First-principles data

[MACE-MPA-0+D3(BJ) (machine-learned potential)] monoclinic W3MoTeSe7 (Pm, no. 6), -1.5% biaxial strain in the (001) plane: energy relative to the unstrained cell = 6.729 meV/atom, mean in-plane stress, positive in tension = -3.464 GPa
[PET-OMat-S (machine-learned potential)] trigonal Nb3Co2NiSi3 (P3m1, no. 156): bulk modulus = 164 GPa
[DFT (PBE)] orthorhombic Sn2GeSiO8 (Pmmm, no. 47): energy of formation = -1.77 eV/atom
[revPBE] beta-SiC: shear modulus (Hill average) = 188.0 GPa, Young's modulus (Hill average) = 435.0 GPa, energy relative to the P63mc structure = -0.33 meV/atom, Poisson's ratio (Hill average) = 0.157, Vickers hardness (empirical estimate) = 28.39 GPa; vs measured: shear modulus 168 GPa (β, single crystal, unrelaxed, resolved on {111}<110> slip system, from measured elastic constants), Young's modulus 490 GPa (β, whisker), Poisson's ratio 0.17 (3C, 298 K, isotropic aggregate average from single-crystal elastic constants), Vickers hardness 2500 kgf/mm², or 24.52 GPa (β, pressureless-sintered dense commercial ceramic)